DFT results

Within rev-vdW-DF2, a 2-atom Pt cluster on bare Si(100), with buckled dimers (p(2×2)) (lowest form found, including any reaction with the surface) (remark: the same calculation in r2SCAN+rVV10 missed its lab check; it reacts with the surface, and a lower structure may well be missing) is found to have an E/atom above the bulk metal of 0.34 eV.
Within PBEsol, the Mo_5 cluster on α-cristobalite SiO<sub>2</sub>(101) (2.4 OSiMe3/nm², 2.4 OH/nm²) (lowest-energy isomer identified, without surface reaction) (remark: the same calculation in r2SCAN+rVV10 missed its lab check; may include a change of the surface itself; an atom lies within the surface; rests on an intact structure that is metastable against reacting with the surface) is found to have an E/atom above the bulk metal of 3.24 eV, a per-atom atomization energy of the supported cluster, to free atoms and the bare surface of 3.88 eV and a fragmentation energy into adsorbed clusters of 3 and 2 atoms of 5.29 eV.
the clean m-HfO<sub>2</sub>(-111) surface with an adsorbed Ni_3 cluster (lowest-energy isomer identified, without surface reaction) was studied in PBEsol (remark: the same calculation in r2SCAN+rVV10 missed its lab check; a cluster changed between flat and heaped in this method; the heaped form may be barely stable, or a saddle), where its E/atom above the bulk metal equals 1.94 eV and its per-atom atomization energy of the supported cluster, to free atoms and the bare surface equals 3.52 eV.
Within r2SCAN+rVV10, cluster of 6 Ti atoms on freestanding single-layer MoS<sub>2</sub> with one S vacancy per 16 top-layer S sites (lowest-energy isomer identified, without surface reaction) (remark: this method missed its lab check; rests on an intact structure that is metastable against reacting with the surface; the flat form isn't level) is found to have an E/atom above the bulk metal of 1.02 eV and a per-atom atomization energy of the supported cluster, to free atoms and the bare surface of 3.85 eV.
a 3-atom Co cluster on bare TiN(111), ending in Ti (lowest form found, unreacted with the surface) was studied in PBEsol (remark: the same calculation in r2SCAN+rVV10 missed its lab check; the program warned about an electronic state; the slab's magnetism may be an artefact; its magnetic state differs between methods), where its E/atom above the bulk metal equals 0.49 eV and its per-atom atomization energy of the supported cluster, to free atoms and the bare surface equals 5.33 eV.
Within r2SCAN+rVV10, Ir_5 on single-layer MoSe<sub>2</sub> (lowest-energy isomer identified, without surface reaction) (remark: this method missed its lab check) is found to have an E/atom above the bulk metal of 3.04 eV and a per-atom atomization energy of the supported cluster, to free atoms and the bare surface of 4.54 eV.